Computed values

Na16In4GeTe12 in I23, gap: HSE06, wavelength: 248, thickness: 500 / r2SCAN with spin-orbit coupling, by independent particles and with the shift to HSE06's gap, at long wavelengths / independent-particle refractive index with SOC in the long-wavelength limit: 2.51 / static-limit birefringence Δn(0) at the independent-particle level (SOC included): 0.000